Crystal; Case; Method; Remark; Result
m-ZrO₂(1̄11) hydroxylated with 4.5 bridging OH nm⁻²; reaction Hf(NMe2)4 → Hf(NMe2)3* + NMe2* (Hf(NMe2)4 = tetrakis(dimethylamido)hafnium), 1.33 nm² surface unit cell; r²SCAN+rVV10; not checked against measurements; energy of the adsorbed products relative to the separated reactants -2.51 eV
RhH(CO)* dissociation into RhH* and CO* on Rh(111); -; rev-vdW-DF2; this method puts whole depositions too far uphill; reaction energy at infinite separation of the adsorbed species 0.13 eV
surface reaction SiC(a) → C(a) + Si(a) on the Ru(101̄5) facet; -; RPBE//rev-vdW-DF2; not checked against measurements; reaction energy at infinite separation of the adsorbed species -0.97 eV
loss of one I atom from adsorbed Al(CH₃)₂I to the surface, forming Al(CH₃)₂* and I*, on Al-terminated Al₃Ta(110); -; r²SCAN+rVV10//rev-vdW-DF2; this method puts whole depositions too far uphill; reaction energy at infinite separation of the adsorbed species 0.35 eV
CH₃CCCCH₂* → CH₂CCCCH₂* + H* on Co/Si-terminated CoSi₂(110); -; rev-vdW-DF2; not checked against measurements; reaction energy at infinite separation of the adsorbed species 0.37 eV
the reaction WBr2* + H* → WBr* + HBr* on Si-terminated tetragonal WSi2(112); -; RPBE//rev-vdW-DF2; this method puts whole depositions too far uphill; reaction energy at infinite separation of the adsorbed species 1.43 eV
methylated amorphous SiO2 (a model of SiOCH), with 2.8 Si-CH3 and 1.4 OH per nm²; "reaction RuCpEt(CO)2 → Ru(C5H5)Et(CO)* + CO (RuCpEt(CO)2 = dicarbonyl(cyclopentadienyl)(ethyl)ruthenium) at a full inhibitor layer of acetic acid (bound by AcOH + OH* → C2H3O2* + H2O; 0.7 per nm²), 1.45 nm² cell"; ωB97M-V//r²SCAN+rVV10; "not checked against measurements; one patch of a glass that a learned potential made; the slab may have a lower form"; "energy of the adsorbed products relative to the separated reactants 0.90 eV; reaction energy between isolated reactants and isolated products 1.17 eV"
formation of adsorbed 1,5-cyclooctadiene and H* from cyclo[CH₂CH₂CH₂CHCH₂CH₂CHCH]* on Cu(111); cod: 1,5-cyclooctadiene; r²SCAN+rVV10//rev-vdW-DF2; not checked against measurements; reaction energy at infinite separation of the adsorbed species -0.11 eV
aminated m-HfO₂(001) with 3.8 bridging NH₂ and 3.8 bridging OH per nm²; etch step *Hf + *OH + HF(g) + NH3(g) → *Hf-F + H2O(g) + NH3(g) (HF turning OH into H2O, with NH3 as the proton's relay), surface unit cell of 1.06 nm²; rev-vdW-DF2//r²SCAN+rVV10; "not checked against measurements; other bonds change too; the surface is metastable, as it has a lower form"; "ΔE (separated reactants → separated products) -0.28 eV; reaction energy from the separated reactants to the adsorbed products, before desorption -1.61 eV; total desorption energy of both volatile products 1.33 eV"
reaction Al(N(CH3)2)2(EtCp)* → Al(N(CH3)2)(EtCp)* + N(CH3)2* on Al/Ni-terminated NiAl(110); -; r²SCAN+rVV10//rev-vdW-DF2; this method puts whole depositions too far uphill; reaction energy at infinite separation of the adsorbed species 0.10 eV
dissociation of adsorbed CH₃CH₂OH into adsorbed CH₂CH₂OH and H on F-precovered Mo(110) (10.7 F atoms per nm²); 1.12 nm² surface supercell; RPBE//rev-vdW-DF2; "not checked against measurements; the layer has a lower arrangement that the search missed"; reaction energy at infinite separation of the adsorbed species 0.21 eV
Si(100)-(2×1), with one F on each dimer atom; "etch step (*Si)GeF3 + *Si-F → *Si + *Si + GeF4(g) (GeF4 leaving, with a neighbour's F; once the site has reacted with 2 F2; Ge in place of the reacting Si atom), 1.18 nm² cell"; r²SCAN+rVV10; this method missed its lab check on desorption; "E_rxn to the isolated products 2.53 eV; desorption energy of the product molecule 0.53 eV"